Crystal, Symmetry, Theory, Remark, Electron effective mass [electron masses]
Ag2CdZrS4, I-42m, GGA-PBEsol, -, 0.86
NiNb2O6 (nickel niobate), C2/m, WC, doubtful, 5.46
MgInBr2Cl, P4/mmm, GGA-PBEsol, -, 0.30
Al3GaO4, C2, r²SCAN, doubtful, 0.86
As2 B5 P1 Sb2, Imm2, vdW-DF2, doubtful, 0.32
P1 S2 Se1 Zn1, C2/m, rVV10, -, 0.20
Br6 Fr2 K1 Y1, Fm-3m, LDA+SOC, -, 0.30
Cs1 O2 Sc1, P4/nmm, LAK, -, 1.13